amorphous SiO2 bearing 4.1 OH groups per square nanometer, C atom (in CH3Ga; bonded to 3 H and Ga) of the adsorbed product of the step O-H* + O-GaMe2* → (O)2GaMe* + CH4 (earlier: GaMe3 binds at O-H and loses Me as CH4), adsorbate coverage of 0.69 per nm²; PBEsol ΔSCF on r2SCAN+rVV10 geometries (remark: its lab check passed, but had no case like this; one small patch, and a learned potential made the glass; the surface is metastable, as it has a lower form; the product may have lower forms); EB(C 1s) (adsorbate-free surface E_vac = 0, calibrated to one experimental line) 290.41 eV